{"formula": "Cl on O's site in amorphous Ga2O3", "case": "at an O site originally bonded to Ga at 1.86 Å, Ga at 1.94 Å, Ga at 2.05 Å, Ga at 2.08 Å, Fermi level at the conduction band minimum, against ½Cl2 and ½O2", "xc": "HISS", "remark": "a learned potential made the glass; not checked against measurements; one site in one model; the ion has left its site, so it's more like an interstitial near a neutral vacancy; includes a lasting rearrangement of the glass", "E_f (q = -1) [eV]": 2.94}
{"formula": "In3AlAs4", "sg": "P-43m, no. 215", "case": "phosphorus incorporated on the indium sublattice (P_In), alloy with an ordered atomic arrangement", "xc": "r2SCAN+rVV10", "unpaired-spin count for q = +2": 0.0, "unpaired-spin count for q = +1": 1, "unpaired-spin count for q = 0": 0.0, "P local moment for q = +1 (PAW sphere) [Bohr magnetons]": 0.10}
{"formula": "amorphous In-Ga-Zn oxide (In:Ga:Zn = 3:1:2)", "case": "metal with a share of the trapped electrons at an O vacancy (charge 0)", "xc": "r2SCAN ΔSCF", "remark": "not checked against measurements; a learned potential made the glass; some sites include a lasting rearrangement of the glass", "Ga 2p BE shift vs. the defect-free film's Ga mean (average of 5 Ga sites) [eV]": -0.29, "minimum Ga 2p core-level binding-energy shift over 5 Ga sites (relative to the Ga mean in the defect-free film) [eV]": -0.56, "maximum ΔEB(Ga 2p) over 5 Ga-occupied sites, referenced to the mean for Ga in the defect-free film [eV]": -0.11, "1σ of the Ga 2p CLS (N = 5 sites with Ga as that atom) [eV]": 0.22}
{"formula": "free pair of neutral beryllium and aluminum atoms", "case": "Φ = V/VC, with VC the bare-nucleus Coulomb repulsion, lowest electronic state found", "xc": "scalar-relativistic r2SCAN", "remark": "not checked against measurements", "screening function φ(0.6 Å)": 0.0859, "screening function φ(0.7 Å)": 0.0623, "screening function φ(0.8 Å)": 0.0470, "screening function φ(0.9 Å)": 0.0367, "screening function φ(1 Å)": 0.0294, "screening function φ(1.1 Å)": 0.0235}
{"formula": "gaseous Ge(OMe)2", "case": "name: dimethoxogermanium", "xc": "ωB97M-V//ωB97X-D3(BJ)", "E(cation//rearranged cation) − E(cation//neutral) [eV]": -0.79}
{"formula": "amorphous Si3N4 with 4.3 NH2 and 4.3 NH per nm²", "case": "dichlorobis(cyclopentadienyl)hafnium adsorbed on a full inhibitor layer of acetylacetone (enol) (bound by Hacac + NH2* → C5H7O2* + NH3; 3.4 per nm²), 1.16 nm² cell, gas at 10 Pa", "xc": "transition-state theory on HSE06-D3(BJ)//r2SCAN+rVV10", "remark": "not checked against measurements; one patch of a glass that a learned potential made; the slab has a lower form; with estimated vibrations", "log10 θ_mol,eq (fractional, non-reactive) at 250 °C": -6.8}
{"formula": "reaction Co(EtCp)2(g) + 3 AlH(CH3)2(g) → CoAl(s) + 2 Al(CH3)3(g) + 7/2 CH2CHCCH(g) + 7/2 H2(g)", "xc": "ωB97M(2) with measured sublimation enthalpies and rev-vdW-DF2's formation energy of the solid", "remark": "the same calculation in ωB97M-V missed its lab check", "enthalpy change of the reaction at 298 K [eV]": 7.87}
{"formula": "the aqueous cleavage of the Si-O bond of Si(OH)F2-OH by water", "case": "3 further explicit waters, in pure water, associative path", "xc": "DLPNO-CCSD(T)/CBS//B3LYP-D4 plus ωB97M-V/SMD solvation", "remark": "this method missed its lab check; the change with temperature is unreliable; a lower path may exist", "lg(k/s⁻¹) per bond from Eyring theory in pure H2O at 80 °C": 0.0, "lg(k/s⁻¹) per bond from Eyring theory in pure H2O at 160 °C": 0.9}